First-principles data

| crystal | symmetry | system | theory | result |
|---|---|---|---|---|
| TaO2Br | Cmcm | - | G0W0 with spin-orbit coupling | theoretical E_g 3.7 eV |
| AuLi₂As | F4̄3m, cubic | - | r2SCAN | total magnetic moment per atom 0.0 μB per atom |
| OsW₂B₂ | Cmmm, orthorhombic | spin polarization neglected | r2SCAN | modulus of elasticity in shear 181 GPa; Young's modulus 466 GPa |
| GaCoRb₂S₄ | C2, monoclinic | - | r2SCAN | D_calc 3.17 g cm⁻³; energy relative to competing phases 75 meV per atom; cohesion energy 3.59 eV/atom |
| FeRbF₄ | P4/mbm, tetragonal | - | r2SCAN with spin-orbit coupling in second variation | orbital moment m_L of the most magnetic atom calculated with r²SCAN 0.009 μ_B |
| CdCl2-type NiCl₂ | - | element: Ni | r2SCAN+U+V | mean Hubbard parameter U from r2SCAN linear-response calculations 5.09 eV; average metal–ligand intersite Hubbard V from linear response (r2SCAN) 0.02 eV |
| IrOs₄Nb₂Ta | Cmmm, orthorhombic | - | r2SCAN | total magnetic moment per atom 0.0 μB per atom |
| HfMnIr2 | Fm-3m | - | r2SCAN | heat of formation -0.8 eV/atom |
| H₃OCl | R3m, rhombohedral | - | PBE | D_calc 1.24 g cm⁻³; energy relative to competing phases -35 meV per atom; cohesion energy 3.17 eV/atom |
| In₂Zn₃K₄Sb₃ | P3m1, trigonal | - | r2SCAN+rVV10 | theoretical E_g 0.0 eV |
| Sc₃CaSbTe₄ | P2₁/m, monoclinic | - | HSE06 | theoretical E_g 0.4 eV |
| Rh₂ThGe₂ | I4/mmm, tetragonal | - | r2SCAN | volume per atom 18 A^3/atom |